DFT results

Calculations on an O atom (neighbours Ga at 1.87 Å (which has 4 O), Zn at 1.92 Å (4 O), In at 2.10 Å (5 O), Zn at 2.31 Å (4 O)) in non-crystalline In–Ga–Zn oxide with [In]:[Ga]:[Zn] = 3:1:1 (defect-free quenched configuration #3, spectral broadening 1 eV, measured ZnO peak used as the energy calibration standard) with r2SCAN with half a core hole (remark: such values missed their lab check; a learned potential made the glass) yield a photon energy at which the O K-edge absorption cross section first reaches 0.25 Mb of 532.24 eV, a centre of gravity of the oxygen K-edge X-ray absorption spectrum over 528–548 eV of 539.05 eV, an O K-edge XANES peak energy (peak 1 of 3) of 534.9 eV, an energy of the 2nd of 3 maxima in the oxygen K-edge X-ray absorption spectrum of 537.7 eV and an O K-edge absorption peak energy (3rd of 3 peaks) of 546.9 eV. With r²SCAN, we obtain for an O atom (bonded to 1 In, 2 Ga and 1 Zn; 3.04 Å from the defect) at an O vacancy (charge 0; the missing O was bonded to 1 In, 1 Ga and 1 Zn; nearest metals Ga at 1.6 Å, In at 2.4 Å, Zn at 2.5 Å, Zn at 2.8 Å and In at 3.0 Å) in a-InGaZnO4 (cooling rate 270 K/ps) (remark: not checked against measurements; a learned potential made the glass; it may ionize in a larger cell; with the core hole its sign may differ) an initial-state oxygen 1s core-electron binding energy minus its mean value in the film without defects of 0.37 eV and an initial-state O 1s core-level binding energy shift relative to the same atom in the defect-free structure of 0.08 eV. Calculations on a free-standing (110) film of 4 cation layers cut from rutile (P42/mnm) TiO2 (2×1 cell, with 1 × (O replaced by 2 F) on each face per 38 Å² cell) with r2SCAN+rVV10 (remark: not checked against measurements; the k-mesh can miss a band edge) yield an electron affinity measured from the bulk EC to the mean of the two surface vacuum levels of 5.88 eV. With PBEsol, we obtain for the band of the antisymmetric Si-H stretch of SiH2 bonded to two Ge (one mode per cell) at the reacting site after the step SiH2(g) → SiH2* (at neighbouring atoms of two dimers in one row (bare Ge and bare Ge)) on bare Si(001)-2×1 (cell area 2.4 nm²) (remark: not checked against measurements; the product may have lower forms; rough, from few k-points) an integrated IR absorption intensity per cell, summed over both in-plane polarisations of 30 km/mol.